The reaction Si(nPr)(OMe)3 → C6H15O3Si* + H* (by C-H scission; Si(nPr)(OMe)3 = trimethoxy(propyl)silane) on bare (111) face of copper (1.48 nm² cell) was studied in RPBE//r²SCAN+rVV10 (remark: not checked against measurements), where its reaction energy before product desorption, relative to the separated reactants, with the surface annealed equals 1.90 eV. Within r²SCAN+rVV10//rev-vdW-DF2, the reaction SiH2N(C(CH3)(NCH3))(CH3)* → Me-amd* + SiH2* on Sc/Si-terminated ScSi(010) (axes c < a < b) (Me-amd: N,N'-dimethylacetamidinate) (remark: not checked against measurements; the program warned about an electronic state) is found to have a ΔE$_r$ (each adsorbed species calculated separately) of -0.97 eV. The reaction SiH2(NEt2)2 → SiH2(NEt2)* + NEt2* (SiH2(NEt2)2 = bis(diethylamino)silane) at a full inhibitor layer of (dimethylamino)trimethylsilane (bound by SiMe3(NMe2) → SiC5H14N* + ½ H2; 2.0 per nm²) on bare (110) face of tungsten (1.48 nm² cell) was studied in r²SCAN+rVV10 (remark: not checked against measurements; other bonds change too; the inhibitors move aside, over an unknown barrier), where its reaction energy to the adsorbed products, relative to the separated reactants equals -2.08 eV. *N$_2$H$_4$ + *Cl → *NH$_2$NH + *HCl on Mo(110) was studied in RPBE//rev-vdW-DF2 (remark: not checked against measurements), where its ΔE$_r$ (each adsorbed species calculated separately) equals 1.15 eV. Within r²SCAN+rVV10//rev-vdW-DF2, the reaction Ir(C2H4)2(Cp)* → Ir(cyclo[CCHCHCHCH])(C2H4)2* + H* on Ir(211) (remark: this method puts whole depositions too far uphill) is found to have a ΔE$_r$ (each adsorbed species calculated separately) of -2.19 eV. Within rev-vdW-DF2//r²SCAN+rVV10, the etch step (*N)2Si(OH)2 + H2O(g) → (*N)Si(OH)3 + *NH (H2O breaking the Si-N back bond; once the site has reacted with 1 H2O; the site also has a dative bond to *NH2) on β-Si3N4(0001) with 6.0 NH2 and 6.0 NH per nm² (1.50 nm² cell) (remark: not checked against measurements; other bonds change too) is found to have a reaction energy relative to the separated reactants of -1.27 eV and an E$_{rxn}$ at the lowest-energy site found, separated reactants → product of -1.52 eV. Within optB88-vdW//r²SCAN+rVV10, the reaction OH* + AcOH → OAc* + H2O (AcOH = acetic acid) on amorphous Al$_2$O$_3$ surface bearing 7.2 OH groups per nm² (1.11 nm² cell) (remark: not checked against measurements; one patch of a glass that a learned potential made; other bonds change too; the slab has a lower form) is found to have a net reaction energy with reactants and products at infinite separation of -0.62 eV and an E$_{des}$ of the gaseous product of 0.35 eV. SiHF$_3$(ads) → SiF$_3$(ads) + H(ads) on NiSi(010) (Ni/Si termination, b < a < c) was studied in optB88-vdW//rev-vdW-DF2 (remark: not checked against measurements), where its ΔE$_r$ (each adsorbed species calculated separately) equals -0.71 eV.